Calculated properties

At the DFT-r2SCAN level, an O atom (of a hydroxyl; neighbours Ga at 1.85 Å (which has 4 O), In at 2.15 Å (3 O); H at 0.998 Å; 1.0 Å from the defect) at interstitial H (charge -1; as a hydroxyl; nearest metals Ga at 2.5 Å, Zn at 2.5 Å, In at 2.7 Å, Zn at 3.0 Å and In at 3.1 Å) in InGaZnO$_4$ in a low-density amorphous state at 5.24 g/cm³ (remark: not checked against measurements; a learned potential made the glass; it may ionize in a larger cell; metals trap two of the electrons, and in HSE06 such forms are almost never as stable as charge +1; includes a lasting rearrangement of the glass; without the cell's charged background, about 0.2 eV higher per unit of positive charge; with the core hole its sign may differ) shows an initial-state O 1s binding-energy shift (relative to its element's mean in the defect-free film) of 0.05 eV and an initial-state O 1s binding-energy shift (relative to the same atom without the defect) of 0.29 eV.